HSE06 hybrid DFT predicts that carbon substituting for oxygen together with added hydrogen near the amorphous SiO2/amorphous InGaZnO4 interface (distance from interface 2 into the amorphous InGaZnO4: 2.5 Å) (remark: one site in one model; one charge is only metastable; the glass itself may hold the carrier; includes a wider rearrangement of the stack; an unsure charge correction; this method missed its lab check) has a (+3/+2) charge transition level above the VBM of amorphous InGaZnO4 of 2.92 eV.

HISS gives nitrogen on the oxygen site near the interface of a-Al2O3 on a-InGaZnO4 (distance from interface 1 into the amorphous InGaZnO4: 0.2 Å) (remark: one site in one model; the glass itself may hold the carrier; includes a wider rearrangement of the stack; its depth differs with its charge; the same calculation in HSE06 missed its lab check) a (+5/0) charge transition level above the VBM of amorphous InGaZnO4 of 2.75 eV and a (+4/-1) charge transition level above the VBM of amorphous InGaZnO4 of 2.90 eV.